First-principles data

When ZrO2 (monoclinic, P21/c) is measured, the mean surface energy is 2.9 J/m² (surface enthalpy, hydrated surface, averaged over facets, calorimetry on nanoparticles). Within rigid-ion Morse (force field), the (100) surface of ZrO2 [Pca21] (10.6 Å film) is found to have a surface energy of 2.06 J/m². the (11-20) MgZnO2 surface [P3m1] (6.5 Å film) was studied in LDA (remark: doubtful: it includes the strain energy of another functional's geometry), where its surface energy equals 1.42 J/m². Within GGA-PBEsol, the (010) surface of Bi4S3Te3 [Cm] (4.2 Å film) is found to have a surface energy of 0.29 J/m². Within EAM (force field), the (111) surface of Al2Ti [Fm-3m] (14.2 Å film) (remark: doubtful: the cells may differ in a second way, such as a distortion that only some of them made, so their differences needn't come from the stated change) is found to have a surface energy of -0.88 J/m². Within GGA-PBEsol, the (110) NaSi2N3 surface [Cmc2_1] (4.8 Å film) is found to have a surface energy of 1.42 J/m². Within LDA, the (110) RuCoAl2 surface [Fm-3m] (8.2 Å film) (remark: doubtful: it includes the strain energy of another functional's geometry) is found to have a surface energy of 2.69 J/m². Within GGA-PBEsol, the (010) TiVO4 surface [Cmmm] (6.5 Å film) is found to have a surface energy of 0.34 J/m². Within GGA-PBEsol, the (010) YPb2VO6 surface [Amm2] (9.3 Å film) is found to have a surface energy of 0.67 J/m². Within GGA-PBEsol, the (001) surface of PaC2 [I4/mmm] (12.2 Å film) is found to have a surface energy of 1.75 J/m². Within PET-MAD-S 1.6 (machine-learned potential), the (010) surface of GaAlS3 [Cm] (3.6 Å film) is found to have a surface energy of 0.41 J/m². Within vdW-DF-cx, the (010) PdAuSn8 surface [C222] (11.5 Å film) (remark: doubtful: it includes the strain energy of another functional's geometry) is found to have a surface energy of 0.64 J/m². Within MACE-MPA-0 (machine-learned potential), the (101) Ta2Co surface [I4/mcm] (7.6 Å film) is found to have a surface energy of 2.54 J/m². Within GGA-PBEsol, the (001) GeSiO4 surface [P2_1/c] (4.7 Å film) (remark: doubtful) is found to have a surface energy of 1.08 J/m². the (010) TaNb2CN2 surface [Immm] (8.8 Å film) was studied in PET-MAD-S 1.6 (machine-learned potential), where its surface energy equals 1.22 J/m². Within GGA-PBEsol, the (111) AuCu3-type ScIn3 surface (12.9 Å film) is found to have a surface energy of 0.71 J/m². Within PBEsol+D3(BJ), the (110) InGa2N3 surface [Cmc2_1] (9.9 Å film) (remark: doubtful: it includes the strain energy of another functional's geometry) is found to have a surface energy of 2.06 J/m². When the (001) surface of MgO (Fm-3m) is measured, the surface energy is 1.15 J/m² (single crystal, (001) face, 298 K, in air, cleavage). The (001) surface of MgO [Fm-3m] (12.6 Å film) was studied in GGA-PBE (remark: doubtful: it includes the strain energy of another functional's geometry), where its surface energy equals 0.83 J/m². Within GGA-PBE, the (100) ZrTiSi2 surface [Pmn2_1] (3.7 Å film) is found to have a surface energy of 1.88 J/m². the (010) In2GaAsSb2 surface [Imm2] (6.7 Å film) was studied in PBE+D3 (remark: doubtful: it includes the strain energy of another functional's geometry), where its surface energy equals 0.60 J/m². Within PET-OMat-S (machine-learned potential), the (11-20) surface of CoNiSi4 [R-3m] (5.7 Å film) is found to have a surface energy of 1.52 J/m². the (110) fcc iridium surface [Fm-3m] (8.2 Å film) was studied in LDA (remark: doubtful: it includes the strain energy of another functional's geometry), where its surface energy equals 3.45 J/m². The (010) surface of TiAlAs [Fdd2] (11.1 Å film) was studied in PET-OMat-S (machine-learned potential), where its surface energy equals 1.35 J/m². Within GGA-PBE, the (11-20) MgS2 surface [R-3m] (10.0 Å film) is found to have a surface energy of 0.57 J/m². Within PET-MAD-S 1.6 (machine-learned potential), the (110) TaZrCN surface [P4/mmm] (6.7 Å film) is found to have a surface energy of 1.46 J/m². The (110) surface of Mo6C5 [C2/m] (4.4 Å film) was studied in GGA-PBE, where its surface energy equals 2.17 J/m². the (11-20) 2H-silver cobalt oxide surface (4.3 Å film) was studied in PET-MAD-S 1.6 (machine-learned potential), where its surface energy equals 1.79 J/m². Within PET-MAD-S 1.6+D3(BJ) (machine-learned potential), the (100) TeSe surface [C2] (11.0 Å film) is found to have a surface energy of 0.52 J/m². the (001) rock-salt lead telluride surface (13.1 Å film) was studied in r2SCAN+rVV10 (remark: doubtful: it includes the strain energy of another functional's geometry), where its surface energy equals 0.32 J/m². the (010) AuCuSn2 surface [Pnnm] (10.8 Å film) was studied in LDA, where its surface energy equals 0.85 J/m². The (010) surface of Ta2O5 [Cmmm] (13.1 Å film) was studied in MACE-MPA-0 (machine-learned potential), where its surface energy equals 0.69 J/m². the (11-20) InGa4Sb5 surface [R3m] (6.7 Å film) was studied in PET-OMat-S (machine-learned potential), where its surface energy equals 0.42 J/m². Within r²SCAN, the (010) SnGeO4 surface [Pmn2_1] (9.3 Å film) (remark: doubtful: it includes the strain energy of another functional's geometry) is found to have a surface energy of 1.38 J/m².